Computed values

| formula | system | method | remark | result |
|---|---|---|---|---|
| amorphous In-Ga-Zn oxide (In:Ga:Zn = 1:4:1) | In atom (with a share of the trapped electrons; neighbours O at 2.13, 2.24 and 2.24 Å; nearest metal In at 2.82 Å; 2.6 Å from the defect) at interstitial H (charge -1; as a hydroxyl; nearest metals Ga at 2.4 Å, Ga at 2.5 Å, In at 2.6 Å, Ga at 2.7 Å and In at 2.9 Å) | r2SCAN | a learned potential made the glass; metals trap two of the electrons, and in HSE06 such forms are almost never as stable as charge +1; includes a lasting rearrangement of the glass | gain of s electrons in the atom's sphere (relative to the same atom without the defect) 0.22 |
| Ru(0001) (clean surface) | O atom (bonded to C, and to 2 Ru of the surface) of intact adsorbed MeCHO, coverage 0.99 per nm² | r²SCAN ΔSCF on r²SCAN+rVV10 geometries | not checked against measurements; at best metastable, as a reacted form is lower | core-level O 1s binding-energy shift (relative to O bonded to C in gaseous MeCHO, after adding the adsorbate-free surface's work function) -2.48 eV; initial-state part of the O 1s shift (relative to O bonded to C in gaseous MeCHO, after adding the adsorbate-free surface's work function) 2.00 eV; final-state (screening) part of the O 1s shift (relative to O bonded to C in gaseous MeCHO, after adding the adsorbate-free surface's work function) -4.48 eV |
| atom of antimony in place of silicon at the coincidence boundary between Si-terminated (111) CoSi$_2$ and N-terminated (0001) TaN of the WC structure type | substituting for Si 2.0 Å from the interface plane, one solute atom per 0.86 nm², matched at 7:12 surface cells, rotated by 10.9°, TaN strained by -2.2% and -2.2% | r2SCAN | not checked against measurements; an idealized interface, with no sites tried inside the TaN; a lower structure may exist; the clean interface may be only metastable | segregation energy from a substitutional site in bulk CoSi2 (negative if bound) -0.42 eV |
| hydroxylated monoclinic HfO$_2$(-111) (2.3 terminal OH and 2.3 bridging OH per nm²) with adsorbed SnCl$_4$ | coverage 0.76 per nm², intact | r²SCAN+rVV10 | not checked against measurements; a bond of the surface opens | adsorption energy (negative if bound) -2.17 eV |